Simulation summary

Compound & Symmetry & Case & Functional & Result \\
\hline
Y$_2$Ge$_3$ & C2/m & - & MS2 & DOS near E$_F$ (about ±0.4 eV) 0.365 states/eV per atom \\
Hf4S5Se3 & P3m1 & Nb substituting for Hf (site 2 of 4), 1 in 12 & r²SCAN+rVV10 & net spin magnetisation per cell 1 μ_B; largest local magnetic moment (spin contribution) 0.597 μ_B \\